DFT results

[transition-state theory on optB88-vdW//r2SCAN+rVV10] OH-terminated amorphous HfO2 (6.7 OH nm⁻²), reaction O-H* + HfCp2Cl2 → O-Hf(C5H5)2Cl* + HCl (HfCp2Cl2 = dichlorobis(cyclopentadienyl)hafnium) at a full inhibitor layer of acetic acid (bound by AcOH + OH* → C2H3O2* + H2O; 6.7 per nm²), less one molecule per cell,, 1.19 nm² supercell, gas pressure 10 Pa (remark: not checked against measurements; a lower path may exist; a surface atom is drawn up, over an unknown barrier; an unconfirmed saddle; one patch of a glass that a learned potential made; with estimated vibrations): log10 of the site-normalized net reaction rate in s⁻¹ at 150 °C, with competing channels neglected = -11.9, log10 of the site-normalized net reaction rate in s⁻¹ at 250 °C, with competing channels neglected = -9.7, log10 of the site-normalized net reaction rate in s⁻¹ at 350 °C, with competing channels neglected = -8.2
[HSE06 (relaxed in HSE06)] interstitial F in amorphous In-Ga-Zn oxide (In:Ga:Zn = 2:3:1), at a site where it rests at charge -1 as a fluoride ion, with F bonded to Ga at 1.99 Å, In at 2.10 Å, Fermi level at the conduction band minimum, against ½F2 (remark: a learned potential made the glass; not checked against measurements; one site in one model): E_f (q = -1) = -2.97 eV
[RPBE at r2SCAN's lattice] quartz (SiO2) [P3221], P(Si)-H(i), defect charge 0, C1 point symmetry: P–H bond length at the defect = 1.406 Å
[B2GP-PLYP-D3(BJ)//ωB97X-D3(BJ)] gaseous Mo(iPr)F5, name: pentafluoro(isopropyl)molybdenum (remark: not checked against measurements; DFT may falsely share the charge between the ion's pieces): IP_ad (cation is a complex of weakly interacting fragments) = 7.93 eV
[RPBE-D3//r2SCAN+rVV10] ZnCl2 on the hydroxylated (0001) face of alpha-phase Al2O3 bearing 15.3 bridging OH nm⁻², molecular adsorption, coverage 0.73 nm⁻² (remark: not checked against measurements): adsorbate binding energy Eb (more negative = stronger binding) = -1.69 eV
[transition-state theory with Eckart tunneling on PBE0-D3(BJ)//ωB97X-D3(BJ)] Rh(CH2CHCH2)(CO)2 + AlH3 → RhH(CO)2 + AlH2(CH2CHCH2) (gas-phase ligand exchange) (remark: not checked against measurements; in ωB97M-V at 300 °C it's limited by the products' separation, so only an upper bound; overstated, as the saddle lies below the reactants): decadic logarithm of the reaction rate constant in cm³ per molecule per second at 100 °C in the high-pressure limit = -19.1, decadic logarithm of the reaction rate constant in cm³ per molecule per second at 200 °C in the high-pressure limit = -16.4, decadic logarithm of the reaction rate constant in cm³ per molecule per second at 300 °C in the high-pressure limit = -14.7, decadic logarithm of the reaction rate constant in cm³ per molecule per second at 400 °C in the high-pressure limit = -13.4
[PBE0-D3(BJ)/SMD//B3LYP-D4 with no outer waters] aqueous conversion of [CoCl(OH)(H2O)4]⁺ (octahedral, singlet) to [CoCl(OH)(H2O)3]⁺ (trigonal bipyramidal, quintet), reaction balanced with liquid water (remark: not checked against measurements; a closed shell was kept, though an open one is lower; a species may have a lower form): standard Gibbs energy change (ΔG°, 25 °C) = -27.1 kJ/mol
[r2SCAN + Boltzmann transport with a constant relaxation time] CoHf2 [Fd-3m], relaxed using the r2SCAN functional (remark: this method missed its lab check on Hall coefficients for a constant mean free path): 295 K ordinary Hall coeff. (low field, − for electrons, + for holes) = -3.30 ×10⁻¹⁰ m³/C